Calculated properties

HSE06 hybrid DFT predicts that MgAg2TiSe4 [I-4] (+1.5% shear strain between [110] and [001]) has a calculated minimum direct band gap of 2.383 eV.
HSE06 hybrid DFT gives Mg2CdSe2Te [Cmc2_1] (-2% uniaxial strain along [100]) a calculated minimum direct band gap of 2.715 eV.
HSE06 hybrid DFT gives Rb2LiAgThO4 [Cm] a calculated minimum direct band gap of 4.107 eV.
In experiments on unstrained LiInTe2 (tetragonal, I-42d), the band gap is 1.5 eV (direct). GW (G₀W₀@HSE06) gives LiInTe2 [P-3m1] (+1.5% uniaxial strain along [11-20]) a calculated minimum direct band gap of 1.717 eV.
GW (G₀W₀@r²SCAN) gives HfSSe [P3m1] (-1.5% biaxial strain in the (0001) plane) a calculated minimum direct band gap of 2.626 eV.
DSH gives BeZnTe2 [P-4m2] a calculated minimum direct band gap of 2.981 eV.
HSE06 hybrid DFT gives HfTi4S10 [C2/m] (+1.6% biaxial strain in the (001) plane) a calculated minimum direct band gap of 1.012 eV.
HSE12s gives wolframite-type InVO4 [P2/c] (+0.75% biaxial strain in the (100) plane) a calculated minimum direct band gap of 3.275 eV.